Crystal; Symmetry; System; Method; Remark; Result; measured
rhombohedral bismuth antimonide; R3m; +4.5% axial strain along [0001] at fixed cross-section; MACE-MPA-0 (machine-learned potential); doubtful: it relaxed to a cell whose proportions differ from the given one's by over 8%; "E(ε) − E(0) 6.690 meV/atom; uniaxial stress (tension positive) 1.306 GPa"; -
trigonal TiMoN2; P3m1; -3% (0001) biaxial strain; PET-OMat-S (machine-learned potential); -; "E(ε) − E(0) 35.80 meV/atom; mean in-plane normal stress in the tension-positive convention -20.54 GPa"; -
trigonal Zn2SSe; P3m1; +1% (0001) biaxial strain; Stillinger-Weber (force field); -; "E(ε) − E(0) 1.746 meV/atom; mean in-plane normal stress in the tension-positive convention 1.306 GPa"; -
trigonal Sn2Ge3Si3; P3m1; under 2 GPa pressure; rev-vdW-DF2; -; volume per atom 24.3 A^3/atom; -
rhombohedral Ga2PSb; R3m; -; PET-MAD-S 1.6 (machine-learned potential); -; E_f -0.29 eV/atom; -
tetragonal HfTiN2; P4/mmm; at the lattice parameters of HfZrN2; MACE-MPA-0 (machine-learned potential); -; "second-order elastic constant C44 108.5 GPa; ν_VRH 0.260; polycrystalline longitudinal sound velocity 6.032 km s⁻¹; polycrystalline transverse sound velocity 3.437 km s⁻¹; elastic-constant Debye temperature T_D 497.6 K"; -
trigonal PbMgSeTe; P3m1; at the lattice parameters of PbCdSeTe; WC; -; computed energy band gap 0.98 eV; -
orthorhombic SnSi3CGe3; Pmm2; -; GFN1-xTB (tight binding); without LO-TO splitting; highest optical phonon frequency at Γ 736 cm-1; -
L12 PtNi3; Pm-3m; at the lattice parameters of MnNi3; DFT (PBE); -; "average DOS within approximately ±0.2 eV of the Fermi level 1.572 states/eV per atom; average electron speed at the Fermi level 2.603 10⁵ m/s; spin polarization around the Fermi energy -59.04 %; highest spin magnetic moment among all atomic sites 0.661 Bohr magnetons"; -
tetragonal BAlN2; P-4m2; (001) biaxial strain, ε_∥ = -1.5%, ε_⊥ = 0; PBE+D3(BJ); doubtful; orientationally averaged effective hole mass (harmonic average) 0.733 m_e; -
wurtzite boron nitride; -; uniaxial [0001] strain of +3%; PBEsol+D3(BJ); -; "min. optical phonon freq. at Γ (imag. as negative) 464.9 cm-1; average ε_∞ 4.688"; unstrained BN (cubic, F-43m): electronic permittivity = 4.5 (300 K)
rhombohedral CdMgSn2O6; R3; -; MACE-MPA-0 (machine-learned potential); -; bulk modulus K 134 GPa; -
Nb2Se3S; -; two-dimensional structure, biaxially strained in plane by +0.75%; DFT (PBEsol); -; "average nearest-neighbor distance ⟨d_NN⟩ 2.519 Å; height difference Δz between the highest and lowest atoms 3.383 Å; shortest Se nearest-neighbour distance 2.588 Å; maximum distance from Se to its first-shell neighbors 2.612 Å"; -
monoclinic Nb6C5; C2/m; -; DFT (PBEsol); -; average DOS within approximately ±0.4 eV of the Fermi level 0.340 states/eV per atom; -
monoclinic MgZnSe2; Cm; -; DFT (PBEsol); -; "cell length a 15.10 Å; unit-cell parameter b 4.086 Å; c 7.109 Å; mass density 4.240 g/cm³; average nearest-neighbor distance ⟨d_NN⟩ 2.475 Å; angle between the a and c axes of the conventional cell 117.8 °"; -
tetragonal NiCu2Zn; P4/mmm; +0.8% (001) biaxial strain; DFT (PBEsol); -; "average DOS within approximately ±0.2 eV of the Fermi level 0.276 states/eV per atom; average electron speed at the Fermi level 6.746 10⁵ m/s; E(ε) − E(0) 0.872 meV/atom; mean in-plane normal stress in the tension-positive convention 1.513 GPa"; -